crystal; space group; theory; remark; ratio of bulk modulus to shear modulus; P-wave velocity V_P [km/s]; speed of sound (transverse waves) [km/s]; average sound velocity [km/s]; Debye temperature [K]; amorphous limit of the lattice thermal conductivity [W/(m K)]
ZnCuPt; Imm2; r²SCAN; metallic, and in good metals electrons carry most of the heat; 3.60; 4.29; 1.93; 2.18; 272; 0.80
Ir3Zr2Hf; Immm; r²SCAN; metallic, and in good metals electrons carry most of the heat; 2.59; 4.65; 2.35; 2.63; 298; 0.75